Calculated properties

| Crystal | System | Method | Remark | ∠C–H–Mg [degrees] |
|---|---|---|---|---|
| cubic diamond (C) | (Mg_C–H_i) defect complex, charge 0, Cs symmetry, atom: the defect's H, with 1 C and 1 Mg as neighbours | DFT (r2SCAN) | may depend on the cell's size and k-points | 144 |